At the rev-vdW-DF2 level, a single Zn_Si defect in the first atomic layer of Co/Si-terminated CoSi(100) shows a Zn height above the topmost atoms of the clean surface of 0.22 Å, a displacement Δr of Zn from its nominal lattice site of 0.22 Å, a nearest-neighbor Zn–Co distance of 2.46 Å, a nearest-neighbor Zn–Si distance of 2.66 Å, a Bader net atomic charge Q(Zn) of 0.19 e and a maximum displacement of the host atoms of 0.12 Å.

According to rev-vdW-DF2, a single Zn-for-Ni substitution 0.1 Å under the mixed Ni–Si termination of NiSi(010) (axes b < a < c, Zn relaxes off the site) has a Zn height above the topmost atoms of the clean surface of 0.51 Å, a displacement Δr of Zn from its nominal lattice site of 0.85 Å, a nearest-neighbor Zn–Ni distance of 2.44 Å, a nearest-neighbor Zn–Si distance of 2.57 Å, a Bader net atomic charge Q(Zn) of 0.24 e and a maximum displacement of the host atoms of 0.98 Å.

According to rev-vdW-DF2, substitutional Zn at a site 3.7 Å below the Cu(110) surface has a Zn height above the topmost atoms of the clean surface of -3.72 Å, a displacement Δr of Zn from its nominal lattice site of 0.02 Å, a nearest-neighbor Zn–Cu distance of 2.56 Å, a Bader net atomic charge Q(Zn) of 0.22 e and a maximum displacement of the host atoms of 0.04 Å.

According to rev-vdW-DF2, Zn_Mo in Mo3Si(110) (Si-terminated, site depth 2.4 Å) has a Zn height above the topmost atoms of the clean surface of -2.42 Å, a displacement Δr of Zn from its nominal lattice site of 0.08 Å, a nearest-neighbor Zn–Si distance of 2.45 Å, a nearest-neighbor Zn–Mo distance of 2.54 Å, a Bader net atomic charge Q(Zn) of 0.05 e and a maximum displacement of the host atoms of 0.16 Å.

At the rev-vdW-DF2 level, substitutional Zn at the Co site 4.1 Å below the Al/Co-terminated CoAl(110) surface shows a Zn height above the topmost atoms of the clean surface of -4.08 Å, a displacement Δr of Zn from its nominal lattice site of 0.06 Å, a nearest-neighbor Zn–Al distance of 2.52 Å, a nearest-neighbor Zn–Co distance of 2.79 Å, a Bader net atomic charge Q(Zn) of -0.89 e and a maximum displacement of the host atoms of 0.13 Å.

At the rev-vdW-DF2 level, Zn-doped Ru(10-10) (one substitutional Zn in the topmost layer) shows a Zn height above the topmost atoms of the clean surface of 0.17 Å, a displacement Δr of Zn from its nominal lattice site of 0.17 Å, a nearest-neighbor Zn–Ru distance of 2.66 Å, a Bader net atomic charge Q(Zn) of 0.20 e and a maximum displacement of the host atoms of 0.05 Å.

At the rev-vdW-DF2 level, substitutional Zn at the Ir site 4.4 Å below the Al/Ir-terminated IrAl(110) surface shows a Zn height above the topmost atoms of the clean surface of -4.34 Å, a displacement Δr of Zn from its nominal lattice site of 0.09 Å, a nearest-neighbor Zn–Al distance of 2.63 Å, a nearest-neighbor Zn–Ir distance of 2.90 Å, a Bader net atomic charge Q(Zn) of -0.18 e and a maximum displacement of the host atoms of 0.07 Å.

At the rev-vdW-DF2 level, Zn in place of one Si atom in the top plane of the Ru/Si-terminated CsCl-type RuSi(110) surface shows a Zn height above the topmost atoms of the clean surface of 0.35 Å, a displacement Δr of Zn from its nominal lattice site of 0.35 Å, a nearest-neighbor Zn–Ru distance of 2.66 Å, a nearest-neighbor Zn–Si distance of 2.86 Å, a Bader net atomic charge Q(Zn) of 0.28 e and a maximum displacement of the host atoms of 0.09 Å.